Computed values

| crystal | method | principal EFG component Vzz at the I site [×10²¹ V/m²] | asymmetry parameter η of the I EFG tensor | I quadrupolar coupling constant CQ (absolute value) [MHz] | position of the highest-frequency peak in the iodine NQR spectrum [MHz] |
|---|---|---|---|---|---|
| beta-Bi5O7I | r²SCAN+rVV10 | 6.00 | 0.79 | 99.8 | 27.4 |